First-principles data

A surface Hf atom (bonded to 5 O, and to O of the adsorbate; 2.4 Å below the adsorbate-free surface's top heavy atom) beside reacted HCHO (turned into CH3O2 (with OH from the slab, on Hf)) on HfO$_2$ (amorphous, 6.7 surface OH per nm²) (coverage 0.84 per nm²) was studied in HSE06 ΔSCF on r2SCAN+rVV10 geometries (remark: its lab check passed, but had no case like this; one small patch, and a learned potential made the glass; other products may be lower; less sure for a transition metal in a compound), where its core-level Hf 4f7/2 binding-energy shift (relative to the substrate's own line) equals 0.41 eV.